First-principles data

crystal  symmetry  system  functional  ordering energy by a learned potential, in cells that it relaxed and DFT didn't [meV per atom]
MgMn7O8  P-42m, #111  pair: Mg Mn  a learned potential, in random cells that it relaxed and DFT didn't  1
Mg4CoO5  I4/m, #87  pair: Co Mg  a learned potential, in random cells that it relaxed and DFT didn't  0.0